First-principles data

Formula, Space group, System, Method, Result
(010)-oriented MoNbW₂ surface, No. 35, 6.7 Å thick layer, PBEsol, surface formation energy 3.29 J/m^2
(11-20)-oriented AlAsIn₂P₂ surface, No. 156, 6.2 Å thick layer, r²SCAN+D3(BJ), theoretical minimum direct energy gap 1.085 eV
Ge4S2TeSe, Cm, -, LDA, effective mass of electrons 0.22 m₀
AlGaNP, No. 156, -, PET-OMAD-S+D3(BJ) (machine-learned potential), B0 120 GPa